ordered SnSb0.5As0.5 (R-3m); r2SCAN+rVV10; density 6.76 g/cm³; cohesive energy 3.16 eV/atom; states at Fermi level 0.43 per eV per atom
WTa3Se8 (Cm); r2SCAN+rVV10; density 8.63 g/cm³; energy above competing phases 0 meV/atom; cohesive energy 5.44 eV/atom; states at Fermi level 0.16 per eV per atom [measured: W0.25Ta0.75Se2 (alloy, CdCl2 type, R-3m): density = 8.79 g/cm³ (powder, X-ray density)]
VO2 (P-1); r2SCAN+U; density 4.02 g/cm³; energy above competing phases 8 meV/atom [measured: VO2 (P21/c): density = 4.68 g/cm³]
cadmium hydroxychloride (R-3m); HSE06+D3; density 4.47 g/cm³; energy above competing phases 85 meV/atom